AlN(10-10) with each surface Al terminated by one F and each surface N by one H, etch step *Al + *NH + HF(g) + NH3(g) → *Al-F + *NH-H + NH3(g) (HF splitting its H-F bond over Al and NH, with NH3 as the proton's relay), simulation box with 0.93 nm² in-plane area by r2SCAN+rVV10 (remark: the product has a lower form) => Al–F distance of the newly created bond at the product geometry 1.72 Å, N–H distance of the newly created bond at the product geometry 1.04 Å